Crystal & Space group & Case & Method & Combined contribution of all magnesium atoms to the net spin magnetisation [electrons] & Combined contribution of all oxygen atoms to the net spin magnetisation [electrons] & Combined contribution of all scandium atoms to the net spin magnetisation [electrons] \\
\hline
MgO & Fm-3m & Sc on Mg's site next to Sc on Mg's site, charge +1, spin 1/2, about D2h symmetry & r2SCAN on HSE06 geometries & 0.03 & 0.18 & 0.79 \\